DFT results

1. Li5Ga2Al2 (space group P-3m1), (01-13) surface: PBEsol surface energy per unit area 0.9 J m-2
2. Sr2CuNb5O10 (space group Pma2): r2SCAN ΔHf -2.7 eV atom⁻¹
3. iron(II) oxide (space group Ama2): r2SCAN+U ΔHf -1.3 eV atom⁻¹ [lab value: FeO (wustite, NaCl type, Fm-3m): formation enthalpy -266.5 kJ/mol (298 K)]
4. NiCu2Zn (space group P4/mmm), spin-orbit: if heavy: r2SCAN phonon-limited resistivity at 300 K along the most conductive direction (r2SCAN, with any spin-orbit correction) 3.29 μΩ cm, resistivity anisotropy ρ_max/ρ_min (r2SCAN, with any spin-orbit correction) 2.22, ρph(77 K) from Ziman's formula (r2SCAN, with any SOC correction) 0.59 μΩ cm, temperature coefficient of the phonon-limited resistivity at 300 K (r2SCAN, with any spin-orbit correction) 0.364 % per K, r2SCAN Drude scattering time τ of electrons at 300 K, including any SOC correction 34.2 fs, ωp (r2SCAN + SOC correction, if any) 5.96 eV
5. cubic Ti3Sb: r2SCAN √⟨v_F²⟩ 3.18 10⁵ m/s, plasma frequency for light polarized along a 2.90 eV, ωp (E ∥ b) 2.90 eV, plasma energy along the c direction 2.90 eV
6. Si2OS3 (space group P-4n2): HSE06 calculated band gap 3.9 eV
7. NiSiTeO6 (space group P312): r2SCAN+U ΔHf -1.8 eV atom⁻¹
8. TiVB4 (space group P6/mmm): r2SCAN density ρ 4.84 g/cm³, energy relative to competing phases 1 meV/atom, cohesive energy (E_coh) 6.63 eV atom⁻¹, density of states at the Fermi level 0.28 per eV per atom
9. SrMg2N2 (space group P-3m1): r2SCAN with the gap of HSE06, with independent particles film k at 193 nm 1.28, refractive index n of the film at 193 nm 2.29
10. GdCuO2 (space group R-3m), temperature: 300, grain: 50: r2SCAN+U 4-phonon to total scattering rate ratio τ_4ph⁻¹/τ_tot⁻¹ for heat-carrying modes (phonon BTE, r2SCAN+U, 300 K) 10.9 %, MFP above which phonons contribute half of κL at 300 K from the Boltzmann transport equation with r²SCAN+U 177.4 nm, fraction of bulk lattice thermal conductivity retained at a grain size of 50 nm (300 K, r2SCAN+U) 33 %
11. ScHfZrN3 (space group Imm2): r2SCAN mean atomic volume 12 Å^3/atom
12. cubic double perovskite barium magnesium tungstate, temperature: 300: Boltzmann equation in r2SCAN isotropic average of the lattice thermal conductivity at 300 K at the r2SCAN level 7.36 W/(m·K), lattice contribution to the thermal conductivity along the least conducting axis at 300 K, calculated by solving the BTE with the r²SCAN functional 7.36 W/(m·K), ratio of maximum to minimum directional lattice thermal conductivity at 300 K from the Boltzmann transport equation with the r2SCAN functional 1.00, mean ratio of phonon line width to phonon frequency at 300 K (DFT-BTE, r2SCAN) 1.60 %, fraction of the phonon thermal conductivity carried by interband tunneling at 300 K (r2SCAN BTE) 4.00 %